Calculated properties

Task: estimate the optB86b-vdW result for tetragonal GaHfSc₂ (No. 123).
Answer: formation energy per atom -0.32 eV per atom

Q: What does DFT (PBEsol) give for tetragonal Zn₂Sc₃Sr (No. 123)?
A: The formation energy per atom is -0.11 eV per atom.

Task: estimate the revTPSS result for tetragonal AlCuV₂ (No. 123).
Answer: formation energy per atom -0.13 eV per atom

Q: What does optB88-vdW give for monoclinic Sn₃CdPb₂S₆ (No. 12)?
A: The formation energy per atom is -0.65 eV per atom.

Task: estimate the optB88-vdW result for tetragonal AgSr₂ (No. 140) (remark: doubtful: it includes the strain energy of another functional's geometry).
Answer: formation energy per atom -0.25 eV per atom

Q: What does DFT-LDA give for Pb3SrO4 (Pm-3m)?
A: The formation energy per atom is -1.84 eV per atom.

Q: What does r2SCAN+SOC give for monoclinic ZnZr₂ (No. 12) (remark: doubtful: it includes the strain energy of another functional's geometry)?
A: The formation energy per atom is -0.20 eV per atom.

Task: estimate the HSE06 hybrid DFT result for TiNb4 (C2/m).
Answer: formation energy per atom 0.02 eV per atom

Q: What does DFT (PBEsol) give for hexagonal Hf₃Zr₃Ge₂Si (No. 189)?
A: The formation energy per atom is -0.79 eV per atom.

Q: What does optB86b-vdW give for monoclinic Al₂AuPd₃Mg₄ (No. 5) (remark: doubtful: it includes the strain energy of another functional's geometry)?
A: The formation energy per atom is -0.60 eV per atom.

Q: What does r2SCAN meta-GGA give for hexagonal MoHfSi (No. 189)?
A: The formation energy per atom is -0.66 eV per atom.

Task: estimate the DFT (PBEsol) result for triclinic Cu₃Ni₃Ru₃Nb₂Ta (No. 2).
Answer: formation energy per atom -0.19 eV per atom

Q: What does r2SCAN+rVV10+SOC give for tetragonal AuZn₅Pt₂ (No. 139) (remark: doubtful: it includes the strain energy of another functional's geometry)?
A: The formation energy per atom is -0.35 eV per atom.

Q: What does r2SCAN+rVV10 give for orthorhombic Ta₂ZrTiN₄ (No. 25)?
A: The formation energy per atom is -1.62 eV per atom.

Task: estimate the SevenNet-l3i5 (machine-learned potential) result for rhombohedral ordered Mg₀.₅Cd₀.₅O (No. 166).
Answer: formation energy per atom -1.82 eV per atom

Q: What does r2SCAN meta-GGA give for hexagonal CdTi₂C (No. 194)?
A: The formation energy per atom is -0.66 eV per atom.

Task: estimate the AM05 result for Au2As (Fm-3m).
Answer: formation energy per atom 0.17 eV per atom

Q: What does r2SCAN meta-GGA give for NbIrCo2 (P4/mmm)?
A: The formation energy per atom is -0.23 eV per atom.

Task: estimate the DFT (PBEsol) result for Zr2MnCo6Sn3 (Immm).
Answer: formation energy per atom -0.30 eV per atom

Q: What does HSE06 hybrid DFT give for monoclinic Al₅N₂Sb₂P (No. 8) (remark: doubtful: it includes the strain energy of another functional's geometry)?
A: The formation energy per atom is -0.50 eV per atom.

Q: What does DFT (PBEsol) give for hexagonal Rh₂Sb (No. 194)?
A: The formation energy per atom is -0.01 eV per atom.

Task: estimate the PET-OMat-S (machine-learned potential) result for tetragonal Ni₂ZrSi₂ (No. 139).
Answer: formation energy per atom -0.82 eV per atom

Q: What does DFT (PBEsol) give for monoclinic Al₃InSc₂Sb₆ (No. 6)?
A: The formation energy per atom is -0.25 eV per atom.

Q: What does WC give for monoclinic BiLa₆PSe₄ (No. 12) (remark: doubtful: it includes the strain energy of another functional's geometry)?
A: The formation energy per atom is -1.81 eV per atom.

Task: estimate the DFT-LDA result for rhombohedral AlInSe₃ (No. 155) (remark: doubtful: it includes the strain energy of another functional's geometry).
Answer: formation energy per atom -0.63 eV per atom

Q: What does r2SCAN meta-GGA give for tetragonal Al₅PtCd (No. 123)?
A: The formation energy per atom is -0.26 eV per atom.

Q: What does PET-OMat-S (machine-learned potential) give for monoclinic BaAsH (No. 11)?
A: The formation energy per atom is -0.72 eV per atom.

Task: estimate the HSE06 hybrid DFT result for tetragonal AlHf₄ (No. 87).
Answer: formation energy per atom -0.10 eV per atom

Q: What does r2SCAN+D3(BJ) give for tetragonal V₃HfN₄ (No. 139)?
A: The formation energy per atom is -1.33 eV per atom.

Q: What does r2SCAN meta-GGA give for monoclinic In₂Na₆As₃P (No. 8)?
A: The formation energy per atom is -0.54 eV per atom.

Task: estimate the PET-OMAD-S (machine-learned potential) result for tetragonal Pt₃Ti₃Ge₂C (No. 119).
Answer: formation energy per atom -0.38 eV per atom

Q: What does r2SCAN meta-GGA give for rhombohedral AlCrF₆ (No. 148)?
A: The formation energy per atom is -3.48 eV per atom.